At the hybrid DFT (HSE06) level, Cu substituting for Fe (site 2 of 2) in MnFe4Ni15 (P4/mmm) (25% Cu) shows a N(E) within ~0.4 eV of E$_F$ of 0.203 states/eV per atom, a spin polarization ratio near the Fermi energy of 0.39 %, a net spin magnetic moment per cell of 25.71 Bohr magnetons and a maximum spin magnetic moment on a single atom of 3.966 Bohr magnetons.
At the DFT (r2SCAN) level, neutral Nb on the Al site (site 2 of 2) in D022 niobium trialuminide (simulation box of 36 atoms) shows a N(E) within ~0.4 eV of E$_F$ of 0.268 states/eV per atom.
At the DFT (r2SCAN) level, Fe2W (P63/mmc) shows a N(E) within ~0.4 eV of E$_F$ of 0.933 states/eV per atom, a spin polarization ratio near the Fermi energy of -6.75 % and a maximum spin magnetic moment on a single atom of 2.420 Bohr magnetons.
At the HSE12 level, a Te dopant on a S site (site 2 of 3) in tantalum palladium sulfide (Ta$_2$PdS$_6$) (No. 12) (1 out of 18) shows a N(E) within ~0.4 eV of E$_F$ of 0.019 states/eV per atom.
According to DFT (r2SCAN), SnGePbSi$_5$ (No. 8) has a N(E) within ~0.4 eV of E$_F$ of 0.057 states/eV per atom.
At the DFT (PBEsol) level, a neutral Zn vacancy (site 2 of 2) in Rh4CuZn3 (I4/mmm) (32-atom cell) shows a N(E) within ~0.4 eV of E$_F$ of 1.183 states/eV per atom.
At the DFT (r2SCAN) level, InBSb$_2$ (No. 156) shows a N(E) within ~0.4 eV of E$_F$ of 0.220 states/eV per atom.
According to DFT (PBEsol), S substituting for Se (next to 1 Mo and 2 Ti) in a sheet of Ti2ZrMoSe8 (1 in 16) has a N(E) within ~0.4 eV of E$_F$ of 0.481 states/eV per atom, a spin polarization ratio near the Fermi energy of 3.68 %, a net spin magnetic moment per cell of 1.459 Bohr magnetons and a maximum spin magnetic moment on a single atom of 0.426 Bohr magnetons.
According to DFT (r2SCAN), a neutral Pt-on-W antisite (next to 8 Pt and 4 W) in WPt (Amm2) (36-atom cell) has a N(E) within ~0.4 eV of E$_F$ of 0.630 states/eV per atom.
At the DFT (r2SCAN) level, a Se dopant on an O site (site 3 of 3) in lanthanum tin oxide (La$_3$SnO$_3$) (No. 2) (1 out of 12) (remark: doubtful) shows a N(E) within ~0.4 eV of E$_F$ of 0.213 states/eV per atom.
According to r2SCAN+SOC, TiNbAlN (P-6m2) has a N(E) within ~0.4 eV of E$_F$ of 0.429 states/eV per atom.
According to WC, a Ru dopant on a Ti site in L12 Rh$_3$Ti (1 out of 8) has a N(E) within ~0.4 eV of E$_F$ of 0.844 states/eV per atom.
According to DFT (PBEsol), a neutral H interstitial in Ta5Ru6Cu (Immm) (24-atom cell) has a N(E) within ~0.4 eV of E$_F$ of 0.574 states/eV per atom.
At the DFT (r2SCAN) level, a Ta dopant on a Hf site in hafnium zirconium carbide (HfZr$_3$C$_2$) (No. 164) (25% Ta doping) shows a N(E) within ~0.4 eV of E$_F$ of 0.716 states/eV per atom.
At the DFT-LDA level, Co$_6$LiZnGa$_4$ intermetallic (No. 139) shows a N(E) within ~0.4 eV of E$_F$ of 0.880 states/eV per atom.
At the DFT-LDA level, ZrHf$_2$C$_2$N (No. 156) shows a N(E) within ~0.4 eV of E$_F$ of 0.172 states/eV per atom.
According to hybrid DFT (HSE06), lanthanum ruthenium iridium arsenide (LaRuIrAs$_2$) (No. 119) has a N(E) within ~0.4 eV of E$_F$ of 0.357 states/eV per atom.
According to TM, YAu$_3$Ga$_2$ intermetallic (No. 12) has a N(E) within ~0.4 eV of E$_F$ of 0.352 states/eV per atom.
According to r2SCAN+SOC, neutral Pd on the Mg site in AlCuPdY$_3$Mg$_3$ (No. 143) (simulation box of 27 atoms) has a N(E) within ~0.4 eV of E$_F$ of 0.697 states/eV per atom.
At the PBEsol+D3 level, a Sn dopant on a Si site in calcium zinc silicide (CaZnSi) (No. 194) (25% Sn doping) shows a N(E) within ~0.4 eV of E$_F$ of 0.295 states/eV per atom.
At the DFT (r2SCAN) level, a neutral Si vacancy (3-fold site) in yttrium aluminum silicide (YAlSi$_2$) (No. 164) (simulation box of 32 atoms) (remark: doubtful) shows a N(E) within ~0.4 eV of E$_F$ of 0.228 states/eV per atom.
According to mBEEF, a Se dopant on a W site in tungsten diarsenide (WAs$_2$) (No. 12) (1 out of 12) has a N(E) within ~0.4 eV of E$_F$ of 0.378 states/eV per atom.
At the DFT (PBEsol) level, a Re dopant on a Mn site (next to 4 Mn and 4 Si) in D03 trimanganese silicide (1 out of 24) (remark: doubtful) shows a N(E) within ~0.4 eV of E$_F$ of 0.948 states/eV per atom, a spin polarization ratio near the Fermi energy of 62.17 %, a net spin magnetic moment per cell of 8.958 Bohr magnetons and a maximum spin magnetic moment on a single atom of 2.255 Bohr magnetons.
According to DFT (PBEsol), TiNb$_3$Co$_4$Cu$_2$ intermetallic (No. 38) has a N(E) within ~0.4 eV of E$_F$ of 0.875 states/eV per atom and an ω$_{max}$(Γ) of the simulation cell of 309.6 cm^-1.